DFT results

Mo₂W₃C₅ [Amm2] by PBEsol → Debye temperature derived from elastic moduli 704.8 K
Cd2HgSe2Te [P3m1] by PBEsol → K_0 48 GPa
Ca₂SnGeSe₄ [P2/m] by LDA → formation enthalpy -1.2 eV per atom
SbSeI [P6₃mc] by PET-OMat-S+D3(BJ) (machine-learned potential) → elastic modulus C44 9.86 GPa, Poisson's ratio from the Hill-averaged bulk and shear moduli 0.278
Nb₂FePtSn₂ [I4̄2d], ε_biax = +1.5% in the (100) plane by HSE06 → cell volume per atom 19 Å³ per atom
CdBiSbTe [R3m] by SCAN0 → computed smallest valence-to-conduction band gap at the same k-point 1.389 eV
RuPdNi₂Si₂ [P4mm] by WC → formation enthalpy -0.6 eV per atom
HgZn2SSe2 [P3m1] by Stillinger-Weber (force field) → elastic modulus C44 26.55 GPa, Poisson's ratio from the Hill-averaged bulk and shear moduli 0.327, longitudinal wave velocity of the polycrystalline aggregate 4.098 km/s, transverse sound velocity v_t of the polycrystalline aggregate 2.079 km/s, Debye temperature derived from elastic moduli 242.3 K
Ti₆PtSn [Pm3̄] by r²SCAN → electronic density of states near the Fermi level (within about 0.2 eV) 1.005 states/eV per atom
CaGa₂SiP₄ [I4̄2m] by r²SCAN → formation enthalpy -0.5 eV per atom
Cs₄AuHCl₂ [P2/m], ε_[010] = +1%, uniaxial by PET-MAD-S 1.6 (machine-learned potential) (remark: without LO-TO splitting) → highest phonon wavenumber at q = 0 (without LO–TO splitting) 427 cm^-1
TaTe₄ [P4/mcc], ε_[001] = -0.8%, uniaxial by PBEsol → lowest zone-centre optic mode frequency (negative when imaginary) 52.67 cm^-1
InGaS₂Se [Cm], ε_biax = +1.5% in the (001) plane by MACE-MPA-0 (machine-learned potential) → lowest zone-centre optic mode frequency (negative when imaginary) 26.71 cm^-1
RbLi₂O₃ [Imm2] by PBEsol → average electronic part of the relative permittivity 2.649, zero-frequency electronic refractive index (directional average) 1.627
Mg3BeS4 [R-3m] by r²SCAN (remark: without LO-TO splitting) → highest phonon wavenumber at q = 0 (without LO–TO splitting) 467 cm^-1
Sr3Al2As3P [C2], +1.2% uniaxial strain along [100] by r²SCAN → lowest zone-centre optic mode frequency (negative when imaginary) 59.10 cm^-1